When gaseous SbI (name: antimony monoiodide) is calculated with binary-encounter-Bethe (BEB) theory on Hartree-Fock orbitals with an ωB97M-V threshold (remark: not checked against measurements), the total ionisation cross section σ_ion for 10 eV electrons is 0.735 Å², the total ionisation cross section σ_ion for 12 eV electrons is 2.03 Å², the total ionisation cross section σ_ion for 15 eV electrons is 4.28 Å², the total ionisation cross section σ_ion for 20 eV electrons is 6.93 Å², the total ionisation cross section σ_ion for 30 eV electrons is 9.63 Å² and the total ionisation cross section σ_ion for 50 eV electrons is 10.7 Å². When an N atom (in C8H26N4Zr; bonded to H, 2 C and Zr) of reacted Zr(NMe2)4 (turned into C8H26N4Zr (with H2 from the slab, on O)) on α-cristobalite SiO2(101) surface with 4.9 single silanol groups per nm² (0.61 nm⁻² coverage) is calculated with PBEsol ΔSCF on r2SCAN+rVV10 geometries (remark: its lab check passed, but had no case like this; other products may be lower), the nitrogen 1s ionisation energy referred to the adsorbate-free surface's vacuum level after calibration against a single measured line is 405.70 eV.